Q: What does HSE06 hybrid DFT give for MnO6SnSr2 in Fm-3m?
A: The max. abs. magnetic moment per Mn atom (within atomic spheres) is 2.60 Bohr magnetons.

Q: What does r2SCAN meta-GGA give for B2Co3Ta in Imma?
A: The Vzz(Ta) is 5.12 ×10²¹ V/m², the Ta-site field-gradient asymmetry parameter is 0.26, the abs(CQ) for Ta is 393 MHz, the highest-frequency Ta NQR line is 83.6 MHz, the Vzz(B) is 0.81 ×10²¹ V/m² and the B-site field-gradient asymmetry parameter is 0.94.

Q: What does r2SCAN meta-GGA give for Na3O8Sr in Fmmm?
A: The interband ε2 at 0.5 eV is 9.7, the interband ε2 at 0.75 eV is 3.2, the interband ε2 at 1 eV is 1.1, the interband ε2 at 1.25 eV is 0.14, the interband ε2 at 1.5 eV is 0.01 and the interband ε2 at 2 eV is 0.00.

Q: What does HSE06 hybrid DFT give for K2PbMnBr6 in R-3?
A: The max. abs. magnetic moment per Mn atom (within atomic spheres) is 4.55 Bohr magnetons.

Task: estimate the r2SCAN meta-GGA result for Ca2Pd3ZnSi4 in P-4m2.
Answer: mean atomic volume 17.5 Å³ per atom

Task: estimate the r2SCAN meta-GGA result for CFe2GeSc in Cmcm.
Answer: 4p orbital population per Ge atom (occupied states) 3.2, germanium 4p band centre (filled states only, Fermi level at zero) -4.04 eV, 2p orbital population per C atom (occupied states) 3.4 and carbon 2p band centre (filled states only, Fermi level at zero) -3.99 eV

Task: estimate the r2SCAN meta-GGA result for AsIr2LaSn in P4/nmm.
Answer: mean atomic volume 20.5 Å³ per atom

Task: estimate the r2SCAN meta-GGA result for AlPtRhSc in F-43m.
Answer: real part of the dielectric function at 633 nm -3.6 and ε2 at 633 nm 9.8

Task: estimate the r2SCAN meta-GGA result for Ga2ScTi in P4/mmm.
Answer: Fermi-level density of states 0.36 per eV per atom

Q: What does r2SCAN meta-GGA give for O3SbYb in R-3?
A: The spacing between the uppermost valence band and the next one of like spin is 0.05 eV.

Task: estimate the r2SCAN meta-GGA result for NbRuSn in P-62m.
Answer: electronic density of states N(EF) with SO coupling 0.39 per eV per atom

Q: What does r2SCAN meta-GGA give for BaF6Pt in R-3?
A: The band gap pressure coefficient is 22.4 meV/GPa, the theoretical hydrostatic deformation potential of the gap (dE_g/dlnV) is -1.00 eV, the theoretical slope of the minimum direct gap vs. ln(V/V0) is -1.12 eV and the B is 44.5 GPa.

Q: What does r2SCAN meta-GGA give for NbPdPt in Imm2?
A: The ρλ along the worst axis is 18.7 ×10⁻¹⁶ Ω m².

Task: estimate the r2SCAN meta-GGA result for K2HgNp3O12 in C2/m.
Answer: Vzz(K) -2.26 ×10²¹ V/m², K-site field-gradient asymmetry parameter 0.07, abs(CQ) for K 3.29 MHz and highest-frequency K NQR line 1.65 MHz

Task: estimate the r2SCAN meta-GGA result for Ag2NSr4 in I4/mmm.
Answer: L* value 65, a* 6, CIE b* 0.00 and chroma C* 6

Q: What does r2SCAN meta-GGA give for Al11Y in I41/amd?
A: The interband ε2 at 0.5 eV is 265, the interband ε2 at 0.75 eV is 163, the interband ε2 at 1 eV is 109, the interband ε2 at 1.25 eV is 74, the interband ε2 at 1.5 eV is 50 and the interband ε2 at 2 eV is 25.

Q: What does r2SCAN meta-GGA give for AuMg8Pd2 in C2/m?
A: The real part of the dielectric function at 633 nm is -19 and the ε2 at 633 nm is 14.

Q: What does r2SCAN meta-GGA give for Al2S3 in R-3c?
A: The Pugh ratio (K/G) is 1.78, the vl is 8.01 km/s, the shear wave velocity is 4.54 km/s, the Debye sound velocity vD is 5.05 km/s, the θD is 582 K and the theoretical minimum κL is 1.4 W m⁻¹ K⁻¹.

Q: What does r2SCAN with spin–orbit coupling give for B2Cl8CsRb in P-3?
A: The spin-splitting energy ΔE (VB) is 0.00 meV, the valence-band linear Rashba/Dresselhaus spin-splitting coefficient is 0.00 eV Å, the CB spin splitting is 0.00 meV and the k-linear conduction-band spin-splitting coefficient is 0.00 eV Å.

Q: What does r2SCAN+U give for NaIn2UBr6 in R3?
A: The me* is 1.70 m₀.

Task: estimate the r2SCAN meta-GGA result for LaZn2Sn2 in Cmcm.
Answer: ħω_p (intraband, unscreened) 4.30 eV, unscreened plasma energy (minimum over polarisation directions) 2.24 eV, lowest plasmon energy 13.15 eV, Q_LSP (−ε′/ε″) at 633 nm 0.09, solar absorptance at zero transmittance 36 % and VLT (10 nm film) 17 %

Q: What does HSE06 hybrid DFT give for gamma-CaP2O6 in Cc?
A: The theoretical direct band gap is 7.78 eV and the theoretical band gap in the presence of spin-orbit coupling is 7.66 eV.

Q: What does r2SCAN+rVV10 give for Ba2Cu in I4/mmm?
A: The interband ε2 at 0.5 eV is 25, the interband ε2 at 0.75 eV is 23, the interband ε2 at 1 eV is 26, the interband ε2 at 1.25 eV is 32, the interband ε2 at 1.5 eV is 16 and the interband ε2 at 2 eV is 6.3.

Task: estimate the HSE06 hybrid DFT result for Cl5Li2U in Pmmn.
Answer: max. abs. magnetic moment per U atom (within atomic spheres) 2.73 Bohr magnetons